{"formula": "CHCHCHCHCH adsorbed on the Al-terminated Ni2Al3(10-11) surface", "xc": "rev-vdW-DF2", "nearest-neighbour C_ads–Al_surf distance [angstrom]": 2.00, "maximum C–C bond distance in the adsorbate [angstrom]": 1.54}
{"formula": "CH3CCHCCH2 adsorbed on Al-terminated RuAl(100) precovered with 7.4 Al per nm²", "case": "1.07 nm² cell", "xc": "rev-vdW-DF2", "nearest-neighbour C_ads–Al_surf distance [angstrom]": 1.99, "maximum C–C bond distance in the adsorbate [angstrom]": 1.55}
{"formula": "C2H2 adsorbed on Al-terminated NiAl(100)", "xc": "rev-vdW-DF2", "nearest-neighbour C_ads–Al_surf distance [angstrom]": 2.05, "d(C–H) in the adsorbate [angstrom]": 1.10, "C–C bond distance in the adsorbate [angstrom]": 1.52}
{"formula": "MeCpH adsorbed on Al-terminated D023-ZrAl3(110)", "case": "MeCpH: 1-methylcyclopentadiene", "xc": "rev-vdW-DF2", "nearest-neighbour C_ads–Al_surf distance [angstrom]": 2.10, "maximum C–C bond distance in the adsorbate [angstrom]": 1.53}